Simulation summary

Ag2GaBS4 (I-4) was studied in r²SCAN, where its E_f equals -0.5 eV per atom.